Relaxed structures from a DFT study of these cases:
- bulk polar (Pca21) Hf0.5Zr0.5O2; ordered alloy, stress-free
- bulk rutile RuO2; stress-free
- a shorted capacitor of polar (Pca21) Hf0.5Zr0.5O2 (001) between O-ended RuO2(100) electrodes; 8 cation planes thick, ordered alloy, rutile RuO2 strained to fit the film, abrupt single-domain model

They can include metastable forms, forms that only their symmetry keeps from distorting, and reference structures, such as a clean host or a free molecule. Many lattices were held, and may come from another functional. Learned potentials proposed many of the starting structures, and made any amorphous part.

A periodic stack of film and electrode (3 F, 24 Hf, 153 O, 30 Ru and 24 Zr atoms), relaxed in r2SCAN+rVV10 with its third lattice vector free:
234
Lattice="5.2453 0 0 0.0046 15.1053 0 -0.0422 -6.2033 32.2461" pbc="T T T"
O 3.447 1.049 0.746
O 0.77 1.527 0.706
O 0.796 6.51 0.781
O 3.786 11.139 0.765
O 3.977 3.636 1.038
O 4.084 8.649 0.976
O 1.212 11.386 0.972
O 1.406 13.983 0.99
O 3.475 6.112 1.073
O 1.331 3.983 1.171
O 4.094 13.685 1.175
O 1.435 8.831 1.275
Zr 2.753 10.099 2.288
Zr 2.714 -0.034 2.385
Hf 0.042 2.589 2.362
Hf 5.233 7.56 2.433
Hf 0.175 12.577 2.395
Zr 2.653 4.926 2.51
O 4.438 0.952 3.232
O 1.782 1.559 3.195
O 1.692 6.517 3.303
O 4.471 11.057 3.291
O 4.358 6.029 3.43
O 1.838 11.559 3.354
O 3.618 8.681 3.608
O 1.087 13.97 3.634
O 3.713 3.563 3.675
O 1.035 3.882 3.724
O 3.708 13.686 3.69
O 0.954 8.85 3.763
Hf 4.989 -0.131 4.931
Zr 2.354 7.602 4.933
Zr 2.352 2.544 4.966
Hf 4.99 4.923 5.018
Hf 4.994 9.958 4.977
Zr 2.411 12.643 4.994
O 3.251 0.872 5.717
O 0.62 1.515 5.759
O 3.246 5.936 5.798
O 3.286 10.987 5.807
O 0.652 11.58 5.811
O 0.66 6.524 5.87
O 1.319 -1.12 6.226
O 3.948 3.548 6.242
O 3.974 8.59 6.239
O 3.983 13.636 6.25
O 1.322 3.89 6.259
O 1.338 8.94 6.279
Zr 2.683 -0.107 7.488
Hf 0.059 2.567 7.49
Zr 2.661 4.954 7.506
Hf 0.076 7.614 7.521
Zr 2.694 9.961 7.514
Hf 0.071 12.623 7.504
O 4.426 0.915 8.285
O 1.805 1.568 8.252
O 4.419 5.973 8.319
O 1.81 11.628 8.294
O 1.777 6.592 8.369
O 4.43 10.997 8.357
O 3.726 -1.463 8.782
O 1.092 -1.113 8.779
O 3.726 3.587 8.771
O 1.076 3.919 8.787
O 3.733 8.613 8.825
O 1.092 8.968 8.841
Hf 4.976 -0.128 10.016
Zr 2.367 2.568 10.01
Hf 4.99 4.94 10.025
Zr 2.374 12.619 10.04
Zr 2.354 7.626 10.086
Hf 4.972 9.946 10.08
O 3.235 0.881 10.779
O 0.604 1.538 10.794
O 3.255 5.938 10.805
O 0.615 11.61 10.831
O 0.634 6.558 10.931
O 3.249 10.96 10.884
O 3.947 -1.473 11.317
O 1.301 -1.125 11.319
O 3.957 3.581 11.292
O 1.313 3.91 11.309
O 3.96 8.593 11.405
O 1.313 8.971 11.405
Zr 2.667 -0.102 12.538
Hf 0.051 2.567 12.52
Zr 2.651 4.967 12.527
Hf 0.05 12.624 12.556
Hf 0.11 7.634 12.653
Zr 2.722 9.958 12.662
O 4.429 0.905 13.309
O 1.803 1.585 13.273
O 1.804 11.661 13.345
O 4.401 5.977 13.405
O 1.845 6.634 13.401
O 4.478 10.973 13.427
O 3.708 -1.459 13.845
O 3.69 3.585 13.794
O 1.067 3.93 13.844
O 1.054 -1.113 13.869
O 3.803 8.577 13.976
O 1.154 9.004 13.978
Hf 4.924 4.864 15.035
Zr 2.332 -2.429 15.082
Hf 4.938 -0.087 15.072
Zr 2.316 2.558 15.066
Zr 2.358 7.644 15.232
Hf 4.934 9.921 15.237
O 3.152 0.839 15.772
O 0.53 1.627 15.756
O 0.746 6.447 15.804
O 3.211 10.963 15.764
O 3.515 6.122 16.248
O 0.744 11.463 16.185
O 3.832 3.581 16.291
O 3.89 -1.505 16.369
O 1.218 -1.099 16.432
O 1.241 3.975 16.418
O 1.12 8.819 16.513
O 3.775 8.69 16.571
Hf 5.072 7.27 17.443
Zr 2.712 -0.148 17.605
Hf 0.033 2.712 17.56
Zr 2.356 10.206 17.611
Hf -0.007 -2.395 17.716
Zr 2.576 4.859 17.801
F 4.424 0.942 18.039
O 1.647 1.487 18.251
O 3.742 11.426 18.345
O 1.54 6.491 18.433
O 3.727 3.48 18.741
F 5.088 8.762 18.827
F 1.373 -1.234 18.891
O 4.136 6.101 18.868
O 0.992 11.287 18.892
O 4.013 -1.251 19.021
O 1.046 3.82 19.065
O 2.524 8.876 19.16
Ru 1.227 2.018 20.145
Ru 2.7 7.084 20.084
Ru 4.455 -3.013 20.182
Ru 4.615 4.516 20.18
Ru 1.039 9.646 20.228
Ru 2.656 -0.421 20.381
O 2.946 5.3 20.94
O 2.914 -2.262 21.028
O 1.195 7.879 21.034
O 4.679 10.381 21.024
O 1.13 0.329 21.139
O 4.852 2.784 21.076
O 3.788 7.822 21.504
O 0.255 -2.218 21.62
O 2.131 2.851 21.586
O 0.329 5.367 21.554
O 2.062 10.392 21.597
O 3.801 0.296 21.66
Ru 1.912 4.594 22.439
Ru 0.125 7.094 22.442
Ru 1.892 -2.956 22.486
Ru 3.692 2.072 22.478
Ru 3.636 9.597 22.453
Ru 0.103 -0.481 22.562
O 3.501 -3.724 23.346
O 3.519 3.842 23.314
O 1.75 6.352 23.301
O 0.005 8.875 23.311
O 1.751 -1.186 23.382
O -0.005 1.307 23.411
O 0.886 -3.705 23.932
O 0.884 3.842 23.935
O 4.367 6.334 23.914
O 2.627 8.841 23.897
O 4.358 -1.191 24.005
O 2.632 1.351 23.959
Ru 4.533 -2.959 24.816
Ru 1.023 2.081 24.842
Ru 4.496 4.563 24.801
Ru 2.751 7.075 24.771
Ru 1.05 9.611 24.769
Ru 2.772 -0.424 24.861
O 4.714 -4.725 25.62
O 1.147 7.816 25.617
O 2.932 -2.205 25.703
O 1.162 0.306 25.72
O 4.635 2.8 25.693
O 2.877 5.312 25.657
O 2.094 -4.728 26.2
O 3.781 7.879 26.169
O 0.32 -2.251 26.307
O 3.792 0.269 26.346
O 2.014 2.806 26.316
O 0.23 5.305 26.259
Ru 3.73 9.662 27.037
Ru 1.836 4.584 27.141
Ru 0.083 7.098 27.071
Ru 1.948 -2.994 27.16
Ru 0.17 -0.489 27.203
Ru 3.614 2.048 27.198
O 1.635 6.368 27.943
O 0.045 8.856 27.922
O 3.568 -3.714 28.041
O 3.452 3.839 28.027
O 1.793 -1.248 28.094
O -0.018 1.294 28.064
O 2.72 8.887 28.397
O 4.212 6.44 28.547
O 0.914 -3.855 28.551
O 0.77 3.864 28.6
O 4.444 -1.283 28.684
O 2.579 1.303 28.658
Ru 4.419 4.71 29.445
Ru 2.574 7.244 29.384
Ru 1.15 9.429 29.411
Ru 4.667 -3.088 29.511
Ru 2.841 -0.474 29.505
Ru 0.959 2.105 29.479
O 4.871 -4.93 30.336
O 2.746 5.506 30.273
O 4.553 2.931 30.381
O 1.305 0.342 30.495
O 0.95 7.813 30.482
O 2.286 -4.87 30.614
O 3.245 -2.169 30.669
O 0.609 -2.485 30.935
O 3.9 0.323 30.922
O 0.125 5.353 30.862
O 3.535 7.858 30.998
O 1.766 2.925 31.065
Zr 2.306 -3.524 32.098
Hf 4.898 -1.103 32.095
Hf 4.967 8.865 32.105
Zr 2.412 1.253 32.162
Hf 0.1 3.702 32.182
Zr 2.624 6.427 32.196

A periodic stack of film and electrode (3 F, 24 Hf, 153 O, 30 Ru and 24 Zr atoms), relaxed in r2SCAN+rVV10 with its third lattice vector free:
234
Lattice="5.2453 0 0 0.0046 15.1053 0 2.0105 1.1252 32.234" pbc="T T T"
O 3.661 6.046 0.745
O 3.444 11.118 0.747
O 0.769 11.588 0.681
O 0.719 1.471 0.839
O 1.081 6.396 0.934
O 3.381 1.045 0.985
O 4.053 3.582 1.024
O 1.398 8.968 1.04
O 4.054 13.738 1.025
O 4.083 8.638 1.165
O 1.425 14 1.18
O 1.4 3.823 1.27
Zr 2.729 5.047 2.338
Hf 5.324 12.676 2.34
Hf 0.178 7.597 2.425
Zr 2.728 10.031 2.41
Hf 5.264 2.588 2.487
Zr 2.676 15.023 2.516
O 4.468 11.041 3.224
O 1.818 11.658 3.193
O 1.731 1.536 3.309
O 4.487 6.025 3.268
O 1.871 6.599 3.314
O 4.383 1.001 3.386
O 3.677 3.658 3.646
O 3.757 8.666 3.691
O 1.128 8.986 3.664
O 3.742 13.657 3.683
O 1.065 13.989 3.721
O 1.037 3.909 3.755
Hf 5.02 9.991 4.942
Zr 2.377 2.597 4.966
Hf 5.011 4.964 4.984
Zr 2.431 7.648 5
Zr 2.377 12.653 4.965
Hf 5.011 15.019 5.008
O 3.275 10.984 5.71
O 3.27 0.926 5.8
O 0.657 1.54 5.837
O 3.292 5.975 5.784
O 0.662 6.6 5.786
O 0.653 11.632 5.776
O 3.988 3.589 6.245
O 4.002 8.643 6.238
O 1.347 8.995 6.234
O 1.345 3.944 6.27
O 3.979 13.653 6.263
O 1.349 14.01 6.273
Hf 5.335 2.602 7.525
Zr 2.708 4.955 7.513
Hf 5.337 7.64 7.502
Zr 2.709 10.017 7.495
Hf 5.352 12.689 7.514
Zr 2.712 15.04 7.527
O 1.821 1.596 8.317
O 4.447 5.999 8.329
O 1.828 6.633 8.278
O 4.472 11.027 8.264
O 1.835 11.687 8.299
O 4.442 0.965 8.354
O 3.756 3.61 8.809
O 1.119 3.962 8.804
O 3.76 8.655 8.751
O 1.128 9.001 8.769
O 3.774 13.683 8.821
O 1.121 14.043 8.832
Hf 5.005 4.937 10.044
Zr 2.411 7.629 10.023
Hf 5.033 10.013 10.006
Zr 2.395 2.576 10.066
Zr 2.386 12.715 10.072
Hf 5.005 15.028 10.087
O 3.288 11.011 10.743
O 5.882 1.587 10.845
O 5.889 6.591 10.814
O 3.28 0.926 10.888
O 3.303 5.984 10.88
O 5.924 11.637 10.895
O 3.996 8.656 11.239
O 1.341 3.948 11.329
O 1.335 8.971 11.292
O 3.983 3.607 11.371
O 3.99 13.665 11.389
O 1.352 14.058 11.393
Hf 5.287 7.621 12.519
Zr 2.673 10.063 12.475
Hf 5.342 2.582 12.602
Zr 2.683 4.923 12.587
Hf 5.401 12.739 12.641
Zr 2.774 15.03 12.693
O 1.763 6.612 13.267
O 4.438 11.071 13.343
O 4.522 0.93 13.438
O 1.855 1.635 13.359
O 1.854 11.682 13.392
O 4.315 6.111 13.589
O 3.72 8.699 13.685
O 1.106 8.95 13.817
O 3.75 3.606 13.924
O 1.084 3.986 13.866
O 3.856 13.634 13.96
O 1.207 14.071 13.966
Zr 2.447 7.601 14.967
Hf 4.996 9.995 14.972
Zr 2.355 2.565 15.18
Hf 4.899 4.874 15.196
Zr 2.42 12.686 15.244
Hf 5.003 14.948 15.284
O 3.286 0.898 15.802
O 1.02 6.336 15.91
O 6.116 11.403 15.871
O 3.871 8.735 16.124
O 6.062 1.342 16.222
O 3.554 11.179 16.201
O 1.055 3.823 16.326
O 3.622 6.257 16.273
O 1.244 8.812 16.339
O 3.735 3.666 16.509
O 3.847 13.702 16.546
O 1.203 13.82 16.498
Hf 5.108 7.597 17.398
Zr 2.231 5.167 17.478
Hf 5.114 12.269 17.526
Zr 2.537 9.829 17.663
Zr 2.464 15.144 17.7
Hf 5.373 2.614 17.823
O 3.861 1.258 18.372
O 5.664 5.939 18.358
O 1.566 11.366 18.459
O 1.82 3.527 18.643
O 3.62 8.4 18.577
O 4.164 10.944 18.816
O 6.196 8.554 18.931
O 5.193 13.671 18.856
O 6.318 1.045 18.977
O 2.798 5.983 19.243
O 2.637 13.72 19.165
O 4.444 3.566 19.353
Ru 6.373 6.769 20.109
Ru 4.586 9.31 20.089
Ru 2.772 11.898 20.07
Ru 4.604 1.758 20.235
Ru 2.832 4.23 20.224
Ru 6.298 14.394 20.162
O 4.771 7.548 20.933
O 2.961 10.085 20.88
O 3.004 2.473 21.038
O 6.469 5.025 20.997
O 6.501 12.656 21.005
O 4.723 15.119 21.029
O 2.101 7.552 21.53
O 5.601 10.103 21.485
O 3.857 12.584 21.502
O 3.84 5.009 21.624
O 2.106 15.113 21.588
O 5.611 2.503 21.663
Ru 3.703 6.809 22.407
Ru 1.949 9.331 22.371
Ru 5.449 11.845 22.408
Ru 1.978 1.76 22.494
Ru 5.451 4.283 22.476
Ru 3.707 14.342 22.45
O 3.558 8.587 23.24
O 1.83 3.554 23.33
O 5.3 6.064 23.292
O 1.829 11.1 23.253
O 5.325 13.615 23.307
O 3.586 1.005 23.35
O 2.685 6.07 23.913
O 6.179 8.566 23.866
O 4.445 11.068 23.855
O 2.701 13.603 23.897
O 6.203 1.054 23.96
O 4.445 3.554 23.969
Ru 4.563 9.301 24.724
Ru 2.856 11.823 24.725
Ru 4.589 1.78 24.814
Ru 2.821 4.297 24.807
Ru 6.299 6.788 24.76
Ru 6.364 14.375 24.767
O 4.68 7.541 25.619
O 2.96 10.032 25.587
O 6.53 12.603 25.571
O 2.976 2.521 25.675
O 6.435 5.018 25.661
O 4.764 15.118 25.656
O 5.601 10.097 26.134
O 2.04 7.533 26.227
O 3.911 12.595 26.165
O 5.601 2.487 26.309
O 3.814 5.028 26.283
O 2.147 15.088 26.257
Ru 5.541 11.882 26.995
Ru 3.644 6.808 27.108
Ru 1.902 9.31 27.054
Ru 3.767 14.349 27.106
Ru 1.989 1.748 27.159
Ru 5.421 4.257 27.161
O 1.841 11.052 27.89
O 1.781 3.51 28.049
O 5.217 6.049 27.984
O 3.454 8.59 27.954
O 5.374 13.608 27.989
O 3.597 16.075 28.071
O 4.533 11.13 28.38
O 6.029 8.632 28.503
O 2.723 13.486 28.485
O 4.366 3.509 28.619
O 2.566 6.058 28.558
O 6.238 16.055 28.615
Ru 6.19 6.864 29.336
Ru 2.936 11.678 29.296
Ru 4.446 9.469 29.38
Ru 6.451 14.245 29.399
Ru 4.651 1.743 29.467
Ru 2.763 4.327 29.461
O 4.659 7.757 30.307
O 6.766 12.476 30.348
O 6.432 5.231 30.431
O 2.885 10.098 30.515
O 3.125 2.525 30.57
F 4.187 12.574 30.619
O 5.175 15.191 30.709
O 5.763 2.639 30.835
F 2.022 7.651 30.883
F 2.547 14.907 30.931
O 3.631 5.168 31.031
O 5.484 10.144 30.983
Hf 6.842 1.36 31.987
Zr 4.348 3.559 32.115
Hf 6.995 11.122 32.053
Hf 2.06 5.996 32.211
Zr 4.629 8.726 32.197
Zr 4.44 13.848 32.199
